Q: What does r2SCAN give for dissolved Cr in HfN (Fm-3m) (rich limits set by the pure elements or spontaneous vacancies, ignoring other compounds) (remark: this method missed its lab check)?
A: The activation energy for Hf-vacancy-mediated diffusion at equilibrium under Hf-rich conditions, referenced to the most stable site is 4.41 eV and the N-rich equilibrium activation enthalpy of diffusion via V_Hf, with its most stable site as the zero of energy is 3.53 eV.

Task: estimate the LDA on r2SCAN+rVV10 geometries result for (0001)-oriented wurtzite-type Al0.67Sc0.33N between Ru(0001) electrodes at zero bias (8 cation planes thick, ordered alloy with zigzag chains of the rarer cation, hcp Ru strained to fit the film, abrupt single-domain model, with 1/3 N removed for each outermost cation at its top interface, polarized toward the top interface) (remark: not checked against measurements).
Answer: electron barrier shift ΔΦe at the upper interface (nonstoichiometric minus stoichiometric) -0.85 eV